Within r2SCAN+rVV10, a shorted capacitor of wurtzite Al0.67Sc0.33N (0001) between Al(111) electrodes (8 cation planes thick, ordered alloy with zigzag chains of the rarer cation, fcc Al strained to fit the film, abrupt single-domain model, with 1 N added for each outermost cation at its top interface, polarized toward the top interface, at the interface that the polarization points toward) (remark: not checked against measurements; an electrode reconstructed) is found to have an area-normalised count of contacts from film scandium to electrode aluminum of 10.9 per nm², a length of the shortest contact between scandium in the film and aluminum in the electrode of 2.90 Å and an average length of interfacial contacts between Sc atoms of the film and Al atoms of the electrode of 3.16 Å.